{"formula": "TaAl2", "sg": "P6422", "xc": "DFT-PBEsol", "theoretical energy band gap [eV]": 0.00}